Calculated properties

Formula  Symmetry  Method  Volume [Å³ per atom]
rhombohedral Ti2B2H3  R-3m  r²SCAN  6.8